Computed values

Formula & Space group & System & Theory & Remark & Result \\
\hline
amorphous In2O3 & - & In atom (bonded to 5 O at 2.03 to 2.42 Å), defect-free, quenched sample 6 & LAK on r2SCAN geometries & such values missed their lab check, which had only other elements; a learned potential made the glass & quadrupole coupling C_Q of ¹¹⁵In 133 MHz \\
hydroxylated m-ZrO2(001) with 7.5 bridging OH/nm² & - & band of the O-H stretch of hydrogen-bonded OH bonded to two Zr (2 modes per cell) at the reacting site before the step O-H* + HfCl4 → O-HfCl3* + HCl, in-plane cell area of 1.1 nm² & rev-vdW-DF2 & such values missed their lab check in r2SCAN+rVV10 & harmonic wavenumber (intensity-weighted mean) 3395 cm-1 \\
monoclinic HfO2 & - & substitutional La impurity at the Hf site adjacent to a substitutional Sn impurity at the Hf site (La_Hf–Sn_Hf), charge 0, spin 1/2, about C1 symmetry, nucleus: O with 3 Hf at 2.05 to 2.12 Å, 2.7 Å from the atom with the most spin & r2SCAN on HSE06 geometries & - & quadrupole coupling eQVzz/h of ¹⁷O 0.53 MHz; net spin on the atom (in its Voronoi cell) 0.031 electrons \\
the reaction SiF3N(CH3)2* → N(CH3)2* + SiF3* on Ni/Si-terminated NiSi(111) & - & - & harmonic transition-state theory on rev-vdW-DF2 & this method missed its lab check on barriers & log10 of the reaction probability per collision from the gas (300 °C) -1.9 \\
reaction of [Ir(H2O)6]³⁺ with C3H4N2 in water to yield [Ir(C3H4N2)(H2O)5]³⁺ and H2O & - & ligand, in any protonation state: imidazole & ωB97M-V/C-PCM//B3LYP-D4 with no outer waters & the same calculation in ωB97M-V/SMD missed its lab check & log10 of the binding constant at 25 °C 17.4 \\
4H-SiC & P6_3mc & substitutional Sc impurity at the Si site adjacent to a substitutional Sc impurity at the Si site (Sc_Si–Sc_Si), 4H polytype, charge -1, spin 1/2, on the quasi-cubic site of Si and the quasi-cubic site of Si, about C1 symmetry, nucleus: Sc with 4 C at 2.09 to 2.14 Å, part of the defect, 2.09 Å from the atom with the most spin & DD-PBE0 on HSE06 geometries & not checked against measurements & quadrupole coupling eQVzz/h of ⁴⁵Sc -12.3 MHz \\
cubic Mo3Al & Pm-3n & structure type Cr3Si, tensile axis ∥ [111], other σ_ij = 0 & r2SCAN meta-GGA & - & true tensile stress (at 1% tensile strain) 2.85 GPa; true tensile stress (at 2.5% tensile strain) 6.92 GPa; true tensile stress (at 5% tensile strain) 13.2 GPa; true tensile stress (at 7.5% tensile strain) 18.7 GPa; true tensile stress (at 10% tensile strain) 23.3 GPa; true tensile stress (at 12.5% tensile strain) 27.2 GPa \\
wurtzite ZnO & P6_3mc & substitutional Cr impurity at the Zn site (Cr_Zn), defect charge +1, spin moment 3 μ_B, concentration 1·10²⁰ cm⁻³, neglecting scattering by free electrons and holes & r2SCAN + T-matrix and Boltzmann transport & this method missed its lab check on dopants that give free carriers; the defect's scattering is probably a little low; leaves out scattering by the defect's spin or reorientation; the longest shear waves are probably too slow & mean phonon-defect scattering rate (0.5 THz) 0.11 ns⁻¹; mean phonon-defect scattering rate (1 THz) 1.6 ns⁻¹ \\